DFT results

r2SCAN meta-GGA gives Ge at the Cu(111)/Ru(0001) coincidence interface (ground-state site, 1 solute atom / 0.72 nm², 13:12 surface-cell match, in-plane rotation 16.1°, strain in Ru -2.7% and -2.7%) (remark: an idealized interface, with no sites tried inside the Ru) a distance from the Ge solute to the nearest Cu atom of 2.42 Å, a distance from the Ge solute to the nearest Ru atom of 2.51 Å, a Bader charge of the germanium solute of 0.03 e and a V_Vor(Ge solute) of 12.4 Å3.